Calculated properties

When a single C adatom on Al(100) is calculated with RPBE (remark: the same calculation in r2SCAN+rVV10 missed its lab check on barriers), the Ea for hopping along the fast-diffusion direction is 0.649 eV.

When a single Co adatom on Pt(111) with a quarter monolayer of N is calculated with RPBE (remark: not checked against measurements; the added element's arrangement is assumed), the Ea for hopping along the fast-diffusion direction is 0.450 eV.

When a single Ge adatom on Ge(100)-(2×1), with one H on each dimer atom is calculated with rev-vdW-DF2 (remark: the same calculation in r2SCAN+rVV10 missed its lab check on barriers), the Ea for hopping along the fast-diffusion direction is 1.020 eV and the hopping diffusion barrier along the second easiest direction is 1.306 eV.

We ran r²SCAN+rVV10 on a single manganese atom on the (111) face of rhodium (remark: this method missed its lab check on barriers; the slab's magnetism may be an artefact) and found that its Ea for hopping along the fast-diffusion direction is 0.113 eV.

We ran r²SCAN+rVV10 on a single F adatom on W(100) (remark: this method missed its lab check on barriers; the slab's magnetism may be an artefact) and found that its Ea for hopping along the fast-diffusion direction is 0.112 eV and its hopping diffusion barrier along the second easiest direction is 0.274 eV.

When a single germanium atom on the (0001) face of titanium is calculated with RPBE (remark: the same calculation in r2SCAN+rVV10 missed its lab check on barriers), the Ea for hopping along the fast-diffusion direction is 0.138 eV.

When an individual iridium atom adsorbed on the (111) surface of gold under an equibiaxial compressive strain of 3% is calculated with RPBE (remark: not checked against measurements; functionals disagree on its spin), the Ea for hopping along the fast-diffusion direction is 0.193 eV and the surface exchange barrier is 0.428 eV.

When a lone Pt adatom on an octahedrally coordinated (1T) PtS2 monolayer is calculated with HSE06//r²SCAN+rVV10 (remark: the same calculation in r2SCAN+rVV10 missed its lab check on barriers), the Ea for hopping along the fast-diffusion direction is 0.220 eV.